DFT results

compound & space group & system & functional & result \\
\hline
Sr2Au & Fm-3m & - & RPA@r2SCAN & heat of formation -0.4 eV atom⁻¹ \\
WC-type TaC & P-6m2 & - & WC & mean density of states in a window of roughly ±0.4 eV centred on E$_F$ 0.752 states/eV per atom \\
FeReAu$_2$Ga$_4$ & No. 10 & (2,2) superlattice & DFT-PBEsol & mean density of states in a window of roughly ±0.4 eV centred on E$_F$ 0.585 states/eV per atom; spin polarization near E$_F$ -23.73 %; largest single-site spin moment (m$_{max}$) 1.494 μ_B \\
Sr$_3$Pb$_3$N$_2$Bi$_2$ & No. 187 & (1,1) superlattice & PET-OMAD-S (machine-learned potential) & Debye temperature Θ$_D$ from the average sound velocity 162.1 K \\
ZrSnGe2O8 & Cmmm & 1 + 1 superlattice & hybrid DFT (HSE06) & theoretical density 6.164 g/cc; mean nearest-neighbour (NN) spacing 1.924 angstrom; cell parameter a 6.478 angstrom; cell length b 6.599 angstrom; unit-cell edge length c 6.090 angstrom; mean bond length at the Sn site for 6-fold coordination 2.053 angstrom \\
TaVPd & P4mm & 1 + 1 superlattice & PET-OMat-S (machine-learned potential) & Debye temperature Θ$_D$ from the average sound velocity 283.9 K \\
BaCaO4 & Cmmm & 1 + 1 superlattice & OFR2 & heat of formation -1.9 eV atom⁻¹ \\
VMoNi4 & Pmmm & 1 + 1 superlattice & mBEEF & heat of formation -0.2 eV atom⁻¹ \\